Computed values

crystal	symmetry	theory	result
Ag5 Au2 Te4	C2/m, monoclinic	r2SCAN+rVV10	imaginary dielectric function ε_2 (interband only) at 3 eV 12; imaginary dielectric function ε_2 (interband only) at 5 eV 8.3
Fe2 P1 Si1 Zr1	I4mm, tetragonal	r2SCAN	imaginary dielectric function ε_2 (interband only) at 3 eV 14; imaginary dielectric function ε_2 (interband only) at 5 eV 9.2
Sc2IrGa	P4/mmm	r2SCAN	imaginary dielectric function ε_2 (interband only) at 0.5 eV 15; imaginary dielectric function ε_2 (interband only) at 0.75 eV 40; imaginary dielectric function ε_2 (interband only) at 1 eV 51; imaginary dielectric function ε_2 (interband only) at 1.25 eV 33; imaginary dielectric function ε_2 (interband only) at 1.5 eV 26; imaginary dielectric function ε_2 (interband only) at 2 eV 20
Al2 Cu2 Hf1 Ni2 Zr1	P-4m2, tetragonal	r2SCAN	imaginary dielectric function ε_2 (interband only) at 0.5 eV 4.9; imaginary dielectric function ε_2 (interband only) at 0.75 eV 50; imaginary dielectric function ε_2 (interband only) at 1 eV 42; imaginary dielectric function ε_2 (interband only) at 1.25 eV 30; imaginary dielectric function ε_2 (interband only) at 1.5 eV 22; imaginary dielectric function ε_2 (interband only) at 2 eV 13